DFT (r2SCAN) gives an In atom (with a share of the trapped electrons; neighbours O at 2.07, 2.12 and 2.23 Å; nearest metal Ga at 2.67 Å; 1.41 Å from the defect) at an O vacancy (charge 0; the missing O was bonded to 1 In, 1 Ga and 1 Zn; nearest metals In at 1.4 Å, Ga at 1.4 Å, Zn at 2.6 Å, Zn at 3.4 Å and Zn at 3.5 Å) in a-InGaZnO4 at a low density of 5.24 g/cm³ (remark: a learned potential made the glass) an additional s electron count in the atom's sphere compared with its defect-free value of 0.12.